Simulation summary

FeCoRuAl (space group F-43m) by DFT-r2SCAN -> iron 3d density of states at the Fermi energy per eV per iron atom 0.18, cobalt 3d density of states at the Fermi energy per eV per cobalt atom 1.07, ruthenium 4d density of states at the Fermi energy per eV per ruthenium atom 0.76, aluminum 3p density of states at the Fermi energy per eV per aluminum atom 0.12
tetragonal Al1 Ga1 Ni2 Rh4 (space group P4/mmm) by DFT-r2SCAN -> d(log moment)/d(log volume) 0.55, bulk modulus under hydrostatic loading 222 GPa
monoclinic Au1 Ba3 P1 (space group P2₁/m) by r2SCAN+rVV10 -> density of states at the Fermi level with spin-orbit coupling 0.58 per eV per atom
orthorhombic Al3 Mg1 Pd1 (space group Pnma) by DFT-r2SCAN -> shortest Pd–Al bond length 2.49 Å, shortest Mg–Pd bond length 2.79 Å
tetragonal Au1 Cu1 Ga2 Se4 (space group I4̄2m) by DFT-r2SCAN -> K0 66 GPa
tetragonal Fr1 Ni1 P1 S4 (space group I4/mcm) by r2SCAN+rVV10 -> shortest P–S bond length 2.05 Å, shortest Ni–S bond length 2.20 Å, shortest Fr–S bond length 3.66 Å
tetragonal Dy4 F1 Na5 O16 Si4 (space group I4̄) by DFT-r2SCAN -> volume 12.0 Å³/atom
monoclinic Ce2 K3 La1 S6 (space group C2/m) by r2SCAN+rVV10 shifted to the HSE06 gap -> long-wavelength index of refraction 2.00, ε_inf 4.00, refractive index at 589 nm 2.06, birefringence Δn at long wavelengths 0.103, Δn at 589 nm 0.120, Abbe number 23
Ba2Ca3Al3Ge4 (space group P-62m) by DFT-r2SCAN -> bare plasma frequency ωpl 2.34 eV, root-mean-square Fermi velocity 2.88 ×10⁵ m/s, ρ0λ product 27.9 ×10⁻¹⁶ Ω m², smallest intraband plasma frequency 1.35 eV, maximum plasma frequency 3.57 eV, product of resistivity and electron mean free path along the most favourable axis 12.9 ×10⁻¹⁶ Ω m²
Mo2CoIr5 (space group Amm2) by DFT-r2SCAN -> volume 14.1 Å³/atom
tetragonal Pt9 Sb2 Zr1 (space group P4/mmm) by DFT-r2SCAN -> smallest platinum–platinum separation d_min 2.80 Å, shortest Zr–Pt bond length 2.80 Å, shortest Pt–Sb bond length 2.81 Å
monoclinic Hf1 Rb2 Te6 U2 (space group C2/m) by r2SCAN+rVV10 -> mean net atomic charge of Rb from Bader analysis 0.79 e, mean net atomic charge of U from Bader analysis 1.70 e, mean net atomic charge of Hf from Bader analysis 1.86 e, mean net atomic charge of Te from Bader analysis -1.14 e
orthorhombic Al2 Ni1 Tm1 (space group Cmcm) by DFT-r2SCAN -> average QTAIM atomic volume of Tm 16.0 Å³, average QTAIM atomic volume of Ni 26.2 Å³, average QTAIM atomic volume of Al 13.0 Å³
triclinic Ca5 Mn8 O21 Sr3 (space group P1) by r2SCAN+U -> mean net atomic charge of Sr from Bader analysis 1.59 e, mean net atomic charge of Ca from Bader analysis 1.60 e, mean net atomic charge of Mn from Bader analysis 1.79 e, mean net atomic charge of O from Bader analysis -1.29 e
CsVO2(NO3)2 (space group P212121) by DFT-HSE06 -> calculated Eg (direct) 3.16 eV, calculated SOC-corrected band gap 3.16 eV
rhombohedral As2 O8 Rb1 Sb1 (space group R3̄) by DFT-r2SCAN -> effective mass of holes in the a–b plane 6.4 m0, mh* (∥ c) 2.5 m0